{"compound": "amorphous InGaZnO4", "system": "reaction In-O + H2 → In-H + H-O of one molecule with one In-O bond, at one 2.18 Å bond picked as typical, with the attacked In bonded to 5 O, and the leaving O to 1 Ga, 1 Zn and 1 In at angles of 114° and 126° to the bond, in the product", "method": "r2SCAN+rVV10", "remark": "a learned potential made the glass; other bonds change too; reducing the cations instead may be far more favourable", "net Bader charge of the indium atom under attack [e]": 1.77, "atoms-in-molecules (AIM) net charge of the leaving oxygen [e]": -1.32, "Bader charge on the attacking H atom of the molecule [e]": -0.40, "partial charge (Bader) on the transferred H [e]": 0.63}